DFT results

Compound & Symmetry & System & Method & Remark & Result \\
\hline
Mn2FeIn & F-43m & - & HSE06 hybrid DFT & not the ground state & atomic volume 17.3 Å3/atom \\
Al$_{5}$In$_{2}$P$_{7}$ & I$\bar{4}$m2, No. 119 & - & DFT (PBEsol) & - & lowest q = 0 optical phonon frequency ν$_{opt}$ (minus sign if imaginary) 52.89 1/cm; ε$_{∞}$ (isotropic average) 8.977; lattice thermal conductivity (κ$_{xx}$ + κ$_{yy}$ + κ$_{zz}$)/3 at 300 K 25.34 W/m·K; basal-plane (⊥ c) lattice thermal conductivity at T = 300 K 32.29 W/m·K; directionally averaged lattice thermal conductivity at 300 K without isotope scattering 25.38 W/m·K; n$_{∞}$ (orientational average) 2.996 \\
Mg$_{3}$S$_{2}$Te$_{2}$Zn & C2, No. 5 & - & PBEsol+D3(BJ)+U & - & electron band mass 0.18 m0 \\
Hf3ZrCN3 & Pmm2 & - & DFT (PBEsol) & - & lowest q = 0 optical phonon frequency ν$_{opt}$ (minus sign if imaginary) 106.6 1/cm; λ$_{e}$-ph 0.558; electron mean free path (EMFP) at 300 K 7.351 nm \\
CdPtRh$_{2}$ & Cmmm, No. 65 & - & DFT (PBEsol) & - & heat of formation -0.02 eV per atom \\
NOP & I2$_{1}$2$_{1}$2$_{1}$, No. 24 & - & HSEsol & - & calculated minimum direct energy gap 7.165 eV \\
Si$_{6}$V$_{2}$W & C222, No. 21 & - & DFT (PBEsol) & - & average DOS within approximately ±0.2 eV of the Fermi level 0.465 states/eV per atom; shear modulus (VRH average) 163.9 GPa; Hill Young's modulus E$_{H}$ 387.4 GPa; Poisson's ratio from the Hill-averaged bulk and shear moduli 0.182; longitudinal wave velocity of the polycrystalline aggregate 8.014 km/s; transverse sound velocity v$_{t}$ of the polycrystalline aggregate 4.996 km/s \\
BeSeTeZn & Pmm2, No. 25 & [001] axis strained uniaxially by +1.2% & SCAN & - & strain energy E$_{s}$ 0.561 meV atom⁻¹; uniaxial tensile stress (negative in compression) 0.829 GPa \\